DFT results

Formula; Space group; Case; Method; Remark; Result
wurtzite AlN; P63mc; B on Al's site next to O on N's site, charge -1, atom: Al with 1 O at 1.83 Å and 3 N at 1.87 to 1.88 Å, 1.8 Å from the defect; r²SCAN; -; "QTAIM atomic charge of Al in the ground state 2.42 e; Bader charge difference Δq of Al (defective minus pristine crystal) 0.02 e"
clean (0001)-oriented α-Al2O3 surface; -; "surface Al atom (bonded to 3 O, and to F of the adsorbate; 0.4 Å above the adsorbate-free surface's top heavy atom) beside intact adsorbed SiF4, surface coverage 0.73 nm⁻²"; r2SCAN on r2SCAN+rVV10 geometries; "partly dissociated, with a bond stretched by over 18%; a bond of the surface opens"; "Q_Bader of Al (ground state) 2.49 e; Al Bader charge (core-hole state, incl. hole charge) 2.98 e"
clean RuAl(110); -; "surface Al atom (bonded to 6 Ru and 2 Al, and to F of the adsorbate; level with the adsorbate-free surface's top heavy atom; one of 2 alike) beside reacted MoF6 (split into F5Mo (on Al and Ru) and F (on Al and Ru)), surface coverage 1.00 nm⁻²"; r2SCAN on r2SCAN+rVV10 geometries; other products may be lower; "Q_Bader of Al (ground state) 1.99 e; Al Bader charge (core-hole state, incl. hole charge) 0.76 e"
F/Si(100)-(2×1) (1 ML, one F per dimer atom); -; "Al atom (in CH3AlCl; bonded to C and Cl, and to 2 F of the surface) of reacted AlMe2Cl (split into CH3AlClF (with F from the slab, on F) and CH3 (on Si)), surface coverage 0.85 nm⁻²"; r2SCAN on r2SCAN+rVV10 geometries; other products may be lower; "Q_Bader of Al (ground state) 2.40 e; Al Bader charge (core-hole state, incl. hole charge) 2.64 e; ΔN_Bader of the adsorbate (core-hole state minus ground state, overestimates charge transfer) 0.24"
clean (111) surface of aluminum; -; "surface Al atom (bonded to 7 Al, and to O of the adsorbate; 0.3 Å above the adsorbate-free surface's top heavy atom) beside intact adsorbed acetylacetone (enol), surface coverage 0.91 nm⁻²"; r2SCAN on r2SCAN+rVV10 geometries; -; "Q_Bader of Al (ground state) 0.55 e; Al Bader charge (core-hole state, incl. hole charge) -0.65 e"
monoclinic ZrO2; P21/c; Al on Zr's site next to interstitial H, charge -2, atom: Al with 5 O at 1.86 to 2.04 Å, part of the defect; r²SCAN; -; QTAIM atomic charge of Al in the ground state 2.51 e
clean NiAl(110); -; "surface Al atom (bonded to 6 Ni and 2 Al, and to Cl of the adsorbate; 0.2 Å above the adsorbate-free surface's top heavy atom; one of 4 alike) beside intact adsorbed WCl5, surface coverage 1.08 nm⁻²"; r2SCAN on r2SCAN+rVV10 geometries; -; Q_Bader of Al (ground state) 1.77 e
one Al atom on free-standing monolayer 1H-WS2 with two S vacancies, one in each face and as close as they can be; -; where it lands; r2SCAN+rVV10; -; "Bader charge on the Al atom 0.97 e; Hirshfeld magnetic moment of Al 0.93 μB; total magnetic moment 3 μB; shortest Al-W distance 2.71 angstrom"
bare, unpassivated NiSi(010) (space group No. 62, Pnma setting, b shortest); -; "Al atom (in C4H10AlO; bonded to O and C, and to Ni and Si of the surface) of reacted AlMe2(OiPr) (split into C4H10AlO (on Ni and Si) and CH3 (on Si)), surface coverage 0.44 nm⁻²"; r2SCAN on r2SCAN+rVV10 geometries; "the thin slab distorts; the surface is metastable, as it has a lower form; other products may be lower"; "Q_Bader of Al (ground state) 2.08 e; Al Bader charge (core-hole state, incl. hole charge) 1.20 e; ΔN_Bader of the adsorbate (core-hole state minus ground state, overestimates charge transfer) 1.71"
an extra Al atom in amorphous Si2N2O; -; charge 0, mean over cells; r²SCAN; "a learned potential made the glass; charge or spin leaves the guest in some cells; the guest binds to a flaw of the glass in some cells"; "QTAIM charge of Al at the start of migration 2.55 e; total magnetic moment in the initial state of migration 1 μB; distance from Al to its nearest atom at the start of migration 1.74 angstrom; network deformation energy of the glass in the initial configuration of the diffusion hop 9.02 eV"
gaseous triethylaluminium (AlEt3); -; Al atom (bonded to 3 C), isolated molecular species; r2SCAN on r2SCAN+rVV10 geometries; -; "Q_Bader of Al (ground state) 2.22 e; Al Bader charge (core-hole state, incl. hole charge) 2.20 e"
added Al atom in a-Ta50N32O18; -; starting positions at the largest voids, after relaxation, mean over sites; r²SCAN; a learned potential made the glass; "net Bader charge on Al at the saddle point of the lowest-barrier jump 2.21 e; QTAIM atomic volume of Al at the saddle point of the hop with the smallest migration barrier 6.0 Å3; magnetic moment of Al at the saddle point of the jump with the lowest migration barrier 0.0 μB; distance from Al to its nearest atom at the easiest hop's saddle 1.77 angstrom"
added Al atom in a-SiCN:H (H content 21 at.%); -; charge state +2, ground-state site in each structural model, averaged over models; r²SCAN; "the glass is a bond-switching model; the guest binds to a flaw of the glass in some cells; charge or spin leaves the guest in some cells"; "Bader charge on the Al atom 2.46 e; total magnetic moment 1 μB"
Al on Ru's site in amorphous Ru72B28; -; mean over sites; r²SCAN; a learned potential made the glass; "Bader charge on the Al atom 2.16 e; volume of the Bader basin of Al 4.6 Å3; local magnetic moment of Al 0.0 μB; nearest-neighbor distance of Al 2.28 angstrom"
Ru(0001)-p(2×2)-O (θ = 1/4, hcp sites); -; Al atom (bonded to 2 C, and to O and Ru of the surface) of intact adsorbed AlMe3, surface coverage 0.99 nm⁻²; r2SCAN on r2SCAN+rVV10 geometries; "partly dissociated, with a bond stretched by over 18%; at best metastable, as a reacted form is lower"; "Q_Bader of Al (ground state) 2.29 e; Al Bader charge (core-hole state, incl. hole charge) 1.94 e; ΔN_Bader of the adsorbate (core-hole state minus ground state, overestimates charge transfer) 1.06"
clean (110) surface of molybdenum; -; "Al atom (in C2H6Al; bonded to 2 C, and to 3 Mo of the surface) of reacted AlMe2Cl (split into C2H6Al (on Mo) and Cl (on Mo)), surface coverage 0.89 nm⁻²"; r2SCAN on r2SCAN+rVV10 geometries; other products may be lower; "Q_Bader of Al (ground state) 1.64 e; Al Bader charge (core-hole state, incl. hole charge) 0.82 e; ΔN_Bader of the adsorbate (core-hole state minus ground state, overestimates charge transfer) 1.53"